Computed values

## C15 HfZn2 (Fd-3m)
DFT (PBE) results
remark: doubtful
electronic density of states near the Fermi level (within about 0.4 eV): 0.903 states/eV per atom

## LiBe2PbGe (P4/nmm), Si atom occupying a Ge lattice site (Si(Ge)), substitution level 1/6
WC results
electronic density of states near the Fermi level (within about 0.4 eV): 0.182 states/eV per atom